Computed values

We ran SOGGA on C1 Mo1 N1 Ti1 in No. 99 (same cell size and shape as TiNbCN) and found that its average DOS within approximately ±0.2 eV of the Fermi level is 0.551 states/eV per atom.